| compound | system | functional | remark | d(Ru–C) at the transition state for the bond being cleaved [Å] | magnitude of the imaginary vibrational wavenumber at the saddle point, slab kept rigid [1/cm] | net Bader charge on the adsorbate in the activated complex [e] | ZPE correction to the forward barrier [eV] |
|---|---|---|---|---|---|---|---|
| reaction RuCp2* → Ru(Cp)* + (Cp)* on Ru(0001) precovered with 7.5 H per nm² | in-plane cell area 1.59 nm² | rev-vdW-DF2 | DFT didn't follow the whole path | 2.17 | 75 | -0.09 | -0.12 |